| crystal | symmetry | functional | result |
|---|---|---|---|
| Ni2Te4I | R-3m | r2SCAN+rVV10 | layer exfoliation energy 34.1 meV/Å^2 |
| stibioclaudetite (SbAsO3) | P21/c | r2SCAN+rVV10 | layer exfoliation energy 23.7 meV/Å^2 |
| Rh2Zr4Te13 | C2/m, #12 | r2SCAN+rVV10 | layer exfoliation energy 20.5 meV/Å^2; exfoliation energy per unit area without the van der Waals term 4.89 meV/Å^2 |
| HfSe3 | P21/m, #11 | r2SCAN+rVV10 | layer exfoliation energy 21.0 meV/Å^2; ionisation energy of a free-standing layer 5.602 eV; net magnetic moment per unit area of a freestanding monolayer 0 μB per nm²; calculated difference between the minimum direct gap and the fundamental band gap of the freestanding monolayer 0.31 eV; calculated E_g(monolayer) − E_g(bulk) 0.22 eV |
| ZrNbTe4 | C2/m | r2SCAN+rVV10 | layer exfoliation energy 23.99 meV/Å^2 |
| Sn3Se4 | R-3m | r2SCAN+rVV10 | layer exfoliation energy 21.2 meV/Å^2; exfoliation energy per unit area without the van der Waals term 6.27 meV/Å^2 |
| Ga2S3 | R-3m, #166 | r2SCAN+rVV10 | layer exfoliation energy 18.2 meV/Å^2; ionisation energy of a free-standing layer 6.882 eV; net magnetic moment per unit area of a freestanding monolayer 0 μB per nm²; calculated difference between the minimum direct gap and the fundamental band gap of the freestanding monolayer 0.34 eV; calculated E_g(monolayer) − E_g(bulk) 0.35 eV |